Computed values

- amorphous In-Ga-Zn oxide (In:Ga:Zn = 3:1:1), O atom (bonded to 2 In, 1 Ga and 1 Zn at 1.94 to 2.21 Å), defect-free, quenched sample 2: DFT-r2SCAN (remark: such values missed their lab check; a learned potential made the glass) ¹⁷O C_Q 1.66 MHz, η (EFG) 0.88